* Ag4InGa2 (Cmmm): DFT (r2SCAN) silver 4d occupation number per atom 9.8, Ag 4d-band center vs. EF (occupied states) -5.24 eV, indium 5s occupation number per atom 1.3, In 5s-band center vs. EF (occupied states) -5.41 eV, indium 5p occupation number per atom 2.2, In 5p-band center vs. EF (occupied states) -3.47 eV
* Pd7InSb2As2 (I4/mmm): DFT (r2SCAN) palladium 4d occupation number per atom 9.3, Pd 4d-band center vs. EF (occupied states) -3.21 eV, indium 5s occupation number per atom 1.2, In 5s-band center vs. EF (occupied states) -5.89 eV, indium 5p occupation number per atom 2.0, In 5p-band center vs. EF (occupied states) -3.70 eV
* Zn3V2TeO10 (P21/c): DFT (r2SCAN) zinc 3d occupation number per atom 9.9, zinc 3d band centre (filled states only, valence band top at zero) -4.14 eV, vanadium 3d occupation number per atom 2.9, vanadium 3d band centre (filled states only, valence band top at zero) -3.17 eV, tellurium 5s occupation number per atom 1.4, tellurium 5s band centre (filled states only, valence band top at zero) -7.83 eV
* Cu6AuGe2 (P-62m): DFT (r2SCAN) germanium 4p occupation number per atom 3.2, Ge 4p-band center vs. EF (occupied states) -4.55 eV
* La6Au2CN (P21/c): DFT (r2SCAN) lanthanum 5d occupation number per atom 2.0, La 5d-band center vs. EF (occupied states) -1.71 eV, lanthanum 4f occupation number per atom 0.2, La 4f-band center vs. EF (occupied states) -1.68 eV, gold 5d occupation number per atom 9.5, Au 5d-band center vs. EF (occupied states) -4.79 eV
* Cs3GdP2S8 (P21): r²SCAN+rVV10 cesium 5p occupation number per atom 6.0, cesium 5p band centre (filled states only, valence band top at zero) -7.62 eV, gadolinium 5d occupation number per atom 1.8, gadolinium 4f occupation number per atom 7.1, gadolinium 4f band centre (filled states only, valence band top at zero) -4.56 eV, phosphorus 3p occupation number per atom 2.8
* Ni9Ga2Sb (P4/mmm): DFT (r2SCAN) antimony 5s occupation number per atom 1.6, Sb 5s-band center vs. EF (occupied states) -10.91 eV, antimony 5p occupation number per atom 3.5, Sb 5p-band center vs. EF (occupied states) -5.49 eV
* Rb2UPuO6 (Fm-3m): r²SCAN+U plutonium 6d occupation number per atom 1.4, plutonium 6d band centre (filled states only, valence band top at zero) -3.28 eV, plutonium 5f occupation number per atom 4.8, plutonium 5f band centre (filled states only, valence band top at zero) -1.42 eV, oxygen 2p occupation number per atom 4.7, oxygen 2p band centre (filled states only, valence band top at zero) -2.46 eV
* La2PdGe (P21/m): DFT (r2SCAN) germanium 4s occupation number per atom 1.4, Ge 4s-band center vs. EF (occupied states) -8.12 eV, germanium 4p occupation number per atom 3.0, Ge 4p-band center vs. EF (occupied states) -1.79 eV
* Ta2ZnAl (Amm2): DFT (r2SCAN) tantalum 5d occupation number per atom 4.2, Ta 5d-band center vs. EF (occupied states) -2.08 eV, zinc 3d occupation number per atom 9.9, Zn 3d-band center vs. EF (occupied states) -7.56 eV, aluminum 3p occupation number per atom 2.6, Al 3p-band center vs. EF (occupied states) -3.40 eV
* Rb3ThPu2S6 (C2/m): r²SCAN+rVV10 rubidium 4p occupation number per atom 6.0, Rb 4p-band center vs. EF (occupied states) -12.67 eV, thorium 6d occupation number per atom 2.3, thorium 5f occupation number per atom 0.6, Th 5f-band center vs. EF (occupied states) -3.46 eV, plutonium 6d occupation number per atom 1.8
* ThPa2O6 (P-3m1): DFT (r2SCAN) protactinium 5f occupation number per atom 1.7, Pa 5f-band center vs. EF (occupied states) -3.01 eV, oxygen 2p occupation number per atom 4.6, O 2p-band center vs. EF (occupied states) -6.13 eV
* LaPd2Cu3 (P6/mmm): DFT (r2SCAN) lanthanum 5d occupation number per atom 2.1, La 5d-band center vs. EF (occupied states) -3.11 eV, lanthanum 4f occupation number per atom 0.2, La 4f-band center vs. EF (occupied states) -2.62 eV, palladium 4d occupation number per atom 9.3, Pd 4d-band center vs. EF (occupied states) -3.34 eV
* Ca3TeO4Br2 (Amm2): DFT (r2SCAN) oxygen 2p occupation number per atom 5.2, oxygen 2p band centre (filled states only, valence band top at zero) -2.05 eV
* NaOsO3 (Pnma): DFT (r2SCAN) osmium 5d occupation number per atom 5.3, osmium 5d band centre (filled states only, valence band top at zero) -4.86 eV, oxygen 2p occupation number per atom 5.0, oxygen 2p band centre (filled states only, valence band top at zero) -4.47 eV
* TaSbO5 (P21/m): DFT (r2SCAN) oxygen 2p occupation number per atom 5.0, oxygen 2p band centre (filled states only, valence band top at zero) -2.27 eV